Formula  Space group  System  Method  Result
monoclinic InGa5P3Sb3  Pm  -  PBEsol  average distance d_avg from Sb to the 4 nearest atoms 2.631 Å
Mg2CdZnO4  P4/mmm  neutral O vacancy (next to 2 Cd and 4 Mg), 32-atom cell  PBE  mean radial shift ⟨Δr⟩ of the defect's first neighbours (negative if inward) -0.085 Å; maximum atomic displacement in the host lattice 0.678 Å